monoclinic HfO2 [P21/c], W–vacancy defect pair (W_Hf–Va_O), charge +1, spin 1/2, on the O site with 4 Hf at a mean 2.20 Å, about C1 symmetry, nucleus: Hf with 6 O at 2.04 to 2.20 Å, 3.4 Å from the atom with the most spin by DD-PBE0 on HSE06 geometries (remark: hardly checked against measurements for such a metal; the isotropic part lacks core polarization) → isotropic hyperfine coupling constant of ¹⁷⁷Hf -20.6 MHz, dipolar ¹⁷⁷Hf hyperfine coupling constant T (A∥ = a_iso + 2T) -1.72 MHz
HfZrO4 [Pc], Al–F defect pair (Al_Zr–F_O), polar orthorhombic phase, Hf and Zr in alternate (001) planes, charge -1, spin 1/2, on the O site with 1 Hf and 2 Zr at a mean 2.11 Å, about C1 symmetry, nucleus: Hf with 7 O at 2.05 to 2.25 Å, 3.44 Å from the atom with the most spin by PBEsol on HSE06 geometries (remark: hardly checked against measurements for such a metal; the isotropic part lacks core polarization) → isotropic hyperfine coupling constant of ¹⁷⁷Hf 31.3 MHz, dipolar ¹⁷⁷Hf hyperfine coupling constant T (A∥ = a_iso + 2T) -0.89 MHz